[ωB97M(2)//PBE0-D3(BJ)] gas-phase reaction OCHNCO → NCHO + CO (remark: not checked against measurements): reaction enthalpy at 298 K = 354.1 kJ/mol
[transition-state theory on HSE06-D3(BJ)//r2SCAN+rVV10] a-SiO2 (1.4 free OH nm⁻²), etch step (*O)3Si(OH) + HF(g) → (*O)2SiF(OH) + *OH (HF breaking the Si-O back bond, with a neighbouring group of the surface as the proton's relay), Si site, reactant r(Si-O) = 1.62, 1.63, 1.65, 1.66 Å, rupture of the 1.63 Å bond, A_cell = 1.45 nm² (remark: r2SCAN+rVV10 missed its lab check on barriers; one patch of a glass that a learned potential made; one site of one small amorphous model; other bonds change too; the surface is metastable, as it has a lower form): log10 of the rate of crossing the barrier in s⁻¹ (from the gas at 1 Torr, per free site, 25 °C) = -16.1, log10 of the rate of crossing the barrier in s⁻¹ (from the gas at 1 Torr, per free site, 250 °C) = -8.3, log10 of the rate of crossing the barrier in s⁻¹ (from the gas at 1 Torr, per free site, 600 °C) = -4.1, log10 of the rate constant of crossing the barrier in s⁻¹ (from the adsorbed state, 25 °C) = -11.5, log10 of the rate constant of crossing the barrier in s⁻¹ (from the adsorbed state, 250 °C) = -1.4, log10 of the rate constant of crossing the barrier in s⁻¹ (from the adsorbed state, 600 °C) = 3.8
[rev-vdW-DF2 on r2SCAN+rVV10 geometries] a-SiOCN containing 11 at.% H (Si40O40N18C10H14 cell), reaction Si-O + HF → Si-F + H-O of one molecule with one Si-O bond, search over bonds of this kind, lowest result (remark: barely checked against measurements; the glass is a bond-switching model; probably about 0.2 eV too low, to judge by coupled cluster on molecules): transition-state energy (relative to the free gas and the empty glass) = 0.13 eV
[r2SCAN on r2SCAN+rVV10 geometries] slab model of the monoclinic HfO2 (-101) surface (P21/c, free-standing, 8 cation layers), NH3 adsorbed on both faces, 1 per 35 Å² on each (remark: not checked against measurements; sensitive to the arrangement of H): magnitude of the difference between its faces' vacuum levels = 0.81 eV